crystal & space group & case & theory & surface formation energy [J/m²] \\
\hline
BiRbF$_4$(111) surface & Pnma, orthorhombic & another cut & r²SCAN & 0.43 \\